* Cr2 O6 Si1 in P4<sub>2</sub>/mnm, no. 136: PBE bulk modulus B 248 GPa
* EuAlSi in P63/mmc: r2SCAN ρ<sub>calc</sub> 5.02 g/cm³, formation energy with respect to competing phases 10 meV/atom, E<sub>coh</sub> 4.03 eV atom⁻¹, density of states at the Fermi energy 0.54 per eV per atom
* Fe2 K2 O5 in C2/m, no. 12: r2SCAN net spin moment 0.00 μB per atom
* Ge1 Na1 O4 Rh1 in P-6, no. 174: r2SCAN direction-averaged CLTE at 300 K (full QHA with r2SCAN) 9.0 10⁻⁶/K, percentage of the positive CTE contribution offset by negative-Grüneisen modes at 300 K (r2SCAN) 0.0 %
* Be2 Si2 Y1 in C2/m, no. 12, spin polarisation off: r2SCAN ρ<sub>calc</sub> 3.68 g/cm³, E<sub>coh</sub> 4.55 eV atom⁻¹, density of states at the Fermi energy 0.34 per eV per atom
* B2 Be5 F16 in P-4, no. 81: r2SCAN ρ<sub>calc</sub> 1.39 g/cm³, formation energy with respect to competing phases 23 meV/atom, E<sub>coh</sub> 5.28 eV atom⁻¹
* Pd5GeP in P4/mmm: r2SCAN V/N 14.9 Å3/atom
* B5 Be1 Mg3 in P-62m, no. 189: PBE formation energy from the elements 0.04 eV atom⁻¹